Computed values

Calculations on He_i (q = 0) in trigonal RbGeVCl6 (space group P312, no. 149) (27-atom supercell) with r²SCAN yield a total spin moment m_s of the cell of 6 Bohr magnetons and a largest local magnetic moment (spin contribution) of 2.077 Bohr magnetons. Calculations on hexagonal Co4FeNi3 (space group P-6m2, no. 187) with PBEsol+DMFT yield a calculated E_g of 0.0 eV. Calculations on the (10-11) surface of GeSb2Se2Te2 (space group R-3m) (10.6 Å film) with r²SCAN yield a surface energy of 0.1 J m⁻². Calculations on MnNi5AlGa (space group Fmm2) with LDA (remark: doubtful: it includes the strain energy of another functional's geometry) yield a ΔH_mix relative to MnNi5Ga2 (I4/mmm) and MnNi5Al2 (I4/mmm) of -6.384 meV per atom. With HSE06, we obtain for Fe substituting for Pd in SrZrPdTe3 (space group P21/m) (1 in 4) (remark: doubtful: it includes the strain energy of another functional's geometry) a substitution energy of 1.0 eV. Calculations on V_Te (q = 0) (4-fold site) in orthorhombic Sc3Te4 (space group Cmmm, no. 65) (supercell size: 28 atoms, chemical potential limit: Sc-rich) with r2SCAN+SOC (remark: doubtful: it includes the strain energy of another functional's geometry) yield a defect formation enthalpy ΔH_f of 1.3 eV. Calculations on orthorhombic Sr2Te5Se (space group Cmm2, no. 35) with B3LYP (remark: doubtful: it includes the strain energy of another functional's geometry) yield a ΔH_mix relative to SrTe3 (P-421m) and SrSe3 (P-421m) of 21.47 meV per atom. Calculations on the trigonal BaGaSnH(11-20) surface (space group P3m1, no. 156) (6.8 Å slab) with r²SCAN (remark: doubtful: the cells may differ in a second way, such as a distortion that only some of them made, so their differences needn't come from the stated change) yield a surface energy of 0.7 J m⁻². Calculations on orthorhombic InPd4Sb3 (space group Imm2, no. 44) with GGA-PBEsol yield a volume of 20 Å^3/atom. Calculations on the (010) surface of Mo2Si3C5 (space group Imm2) (7.6 Å film) with GGA-PBEsol yield a calculated E_g of 0.0 eV. With r2SCAN+SOC, we obtain for the hexagonal ZrZn3(0001) surface (space group P6_3/mmc, no. 194) (8.6 Å slab) a mean density of states in a window of roughly ±0.2 eV centred on E_F of 0.471 states/eV per atom. Calculations on Ti4FeRh (space group P4/mmm) with HSE06 (remark: doubtful: it includes the strain energy of another functional's geometry) yield a formation energy per atom of -0.3 eV/atom. Calculations on HfTa2Ge2 (space group P4/mbm) with r²SCAN yield a bulk modulus of 184 GPa. With LDA, we obtain for the cubic Na2LiCoH6(110) surface (space group Fm-3m, no. 225) (4.9 Å slab) an electron affinity χ of 2.1 eV. Calculations on Nb substituting for Ag in Ag2CdSiS4 (space group Pmn21) (1 in 8) with r2SCAN+D3(BJ)-ATM yield a total spin moment m_s of the cell of 3.926 Bohr magnetons and a largest local magnetic moment (spin contribution) of 1.995 Bohr magnetons. Calculations on the tetragonal NiSb2O6(100) surface (space group P4_2/mnm, no. 136) (9.3 Å slab) with r²SCAN yield a magnetic moment of 0.2 μB/atom.